First-principles data

At the HSE06 level, Ag on Ge's site in alpha-quartz GeO2 in P3121 shows a minimum Ag–O interatomic distance in charge state +3 of 1.92 Å, an off-center displacement of Ag (charge state +3) of 1.88 Å, a minimum Ag–O interatomic distance in charge state +2 of 1.98 Å, an off-center displacement of Ag (charge state +2) of 1.73 Å, a minimum Ag–O interatomic distance in charge state +1 of 2.00 Å and an off-center displacement of Ag (charge state +1) of 1.60 Å. At the DD-RSH-CAM level, Ag$_\text{i}$ in cubic Sc$_2$O$_3$ shows a minimum Ag–O interatomic distance in charge state +3 of 2.13 Å, a minimum Ag–O interatomic distance in charge state +2 of 2.12 Å and a minimum Ag–O interatomic distance in charge state +1 of 2.31 Å.